DFT results

Formula  Symmetry  Functional  Remark  Result
trigonal AlClS  P3m1  r2SCAN+D3(BJ)  -  V/N 23 Å^3/atom
trigonal Pt₂Sc₃  P3̄m1  SCAN  doubtful: it includes the strain energy of another functional's geometry  formation enthalpy -1.3 eV/atom